Computed values

HSE06 predicts that BaTa$_2$Se$_4$ (No. 35) has a calculated band gap E$_g$ of 0.9 eV. HSEsol gives Cs$_2$CuSbBr$_6$ (No. 156) a calculated band gap E$_g$ of 2.9 eV. r2SCAN gives LaIr2B2 (I4/mmm) a calculated band gap E$_g$ of 0.0 eV. HSE06 predicts that bismuth zinc titanate (No. 99) has a calculated band gap E$_g$ of 2.6 eV. r2SCAN gives calcium magnesium carbonate (No. 155) a calculated band gap E$_g$ of 5.7 eV. HSE06 predicts that InAlN2 (I-42d) has a calculated band gap E$_g$ of 2.6 eV. In experiments on Al0.5In0.5N (alloy, wurtzite, P63mc), the optical gap is 2.56 eV (film, sputtered on sapphire, degenerate n-type 10^20-10^21 cm-3, Burstein-Moss shifted). an optimally tuned hybrid gives ScAl(OH)$_6$ (No. 148) a calculated band gap E$_g$ of 9.2 eV. HSE06 gives KCu$_4$Br$_5$ (No. 82) a calculated band gap E$_g$ of 2.5 eV. DD-r2SCANH predicts that aluminum orthophosphate (No. 82) has a calculated band gap E$_g$ of 10.9 eV. When AlPO4 (phase not stated) is measured, the optical gap is 8.1 eV. HSE06 gives Cs2LiRhCl6 (P-3m1) a calculated band gap E$_g$ of 3.4 eV. HSE06 gives SrTi2SnO6 (R3m) a calculated band gap E$_g$ of 2.6 eV. r2SCAN predicts that NaCaN (P4/mmm) has a calculated band gap E$_g$ of 0.0 eV. r2SCAN gives RbRuO3 (Pm-3m) a calculated band gap E$_g$ of 0.2 eV. HSE06 gives Li4BeAs2 (R3m) a calculated band gap E$_g$ of 1.6 eV. HSEsol gives CuPS (Cmc21) a calculated band gap E$_g$ of 1.8 eV. HSE06 predicts that NpB2O6 (C2) has a calculated band gap E$_g$ of 3.6 eV. PBE gives Ta4VB5 (Cmcm) (no spin) a calculated band gap E$_g$ of 0.0 eV. HSE06 predicts that nitrogen monoxide (No. 63) has a calculated band gap E$_g$ of 0.0 eV. PBE predicts that SiBPO$_6$ (No. 1) has a calculated band gap E$_g$ of 6.0 eV. G0W0 with spin-orbit coupling gives Tl$_6$SI$_4$ (No. 128) a calculated band gap E$_g$ of 2.4 eV. In the lab, it shows a band gap of 2.1 eV. HSE06 gives CdNi3O4 (Pm-3n) a calculated band gap E$_g$ of 1.8 eV. HSE06 gives ErYCl$_6$ (No. 147) (remark: 4f levels left out) a calculated band gap E$_g$ of 5.1 eV. GW (G0W0 from r2SCAN) predicts that Lu2H2TeSe (P3m1) (start: r²SCAN) has a calculated band gap E$_g$ of 2.6 eV. HSE06 gives Li4CuO2F3 (C2/m) a calculated band gap E$_g$ of 2.8 eV.